First-principles data

NaLiAl2O4 in C222_1 by DFT-PBEsol -> E_f -2.69 eV/atom
silver indium telluride (AgInTe2) in R-3m by DFT-r2SCAN -> density of states within about 0.4 eV of the Fermi energy 0.426 states/eV per atom
Al5PAs4(1 0 0) slab in I-4, 17.8 Å film by DFT-PBEsol -> electron affinity 4.46 eV
CdSe in P63/mmc, (11-20) surface, 6.1 Å film by DFT-PBEsol -> electron affinity 5.18 eV; vs lab value: CdSe (wurtzite, P63mc): electron affinity = 4.95 eV (300 K)
rock-salt zirconium mononitride(1 1 0) slab in Fm-3m, 9.7 Å film by DFT-PBE -> work function 2.77 eV; vs lab value: ZrN (Fm-3m): work function = 3.9 eV
SrCa3Mg8 in P3m1, Y substituting for Ca (next to 1 Ca, 12 Mg and 3 Sr), 1 in 9 by LAK -> density of states within about 0.4 eV of the Fermi energy 0.619 states/eV per atom
ScInAl2S6 in R3, Hg substituting for Al (site 1 of 2), 1 in 8 by DFT (LDA) (remark: doubtful: it includes the strain energy of another functional's geometry) -> substitution energy E_sub 3.82 eV
Bi2TeSe(11-20) slab in R-3m, 7.0 Å film by DFT-PBEsol -> work function 4.42 eV
HfVO4(0 1 0) slab in Cmmm, 10.0 Å film by revPBE (remark: doubtful) -> near-E_F spin polarization 100 %
AlBN2 in R3m, gallium incorporated on the aluminum sublattice, 1 in 7 by DFT-PBEsol -> calculated widest DOS gap near the Fermi level E_F 2.991 eV, calculated energy gap between occupied and unoccupied states 2.991 eV
antifluorite lithium selenide(1 1 1) slab in Fm-3m, 10.3 Å film by DFT-PBEsol -> surface energy γ 0.33 J m⁻²
MoSi2-type Hf2Cu in I4/mmm, (001) surface, 22.3 Å film by WC (remark: doubtful: it includes the strain energy of another functional's geometry) -> surface energy γ 2.74 J m⁻²
BaSrZrTiO6 in Pmm2 by rigid-ion Morse (force field) (remark: doubtful) -> Θ_D (elastic) 570.7 K
MnP-type PdGe in Pnma by optB88-vdW -> density of states within about 0.2 eV of the Fermi energy 0.266 states/eV per atom
InAl4P3As2 in Imm2 by MACE-MPA-0 (machine-learned potential) -> V/N 22.7 Å³ per atom
Mo4S6TeSe, 2D slab by DFT-PBEsol -> mean distance to the closest neighbouring atom 2.424 Å, geometric thickness (center to center of the outermost atoms) 3.507 Å, cell length a 6.389 Å, length of lattice vector b 11.04 Å, average distance from Se to its 3 nearest neighbors 2.515 Å, average distance from Te to its 3 nearest neighbors 2.702 Å